With rev-vdW-DF2, we obtain for Pt₅PbP (P4/mmm) (+2.4% biaxial strain parallel to (110), zero out-of-plane strain) a density of states within about 0.2 eV of the Fermi level of 0.356 states/eV per atom.
Calculations on LuFeC₂ (P4/nmm) with rVV10 yield a density of states within about 0.2 eV of the Fermi level of 0.471 states/eV per atom, a spin polarisation near the Fermi level of -50.21 %, a largest spin moment on one atom of 1.029 μB, a magnetocrystalline anisotropy (positive for an easy axis) of 0.005 meV/atom, a magnetocrystalline anisotropy per volume (positive for an easy axis) of 0.065 MJ/m³ and an orbital moment of the most magnetic element of 0.028 μB.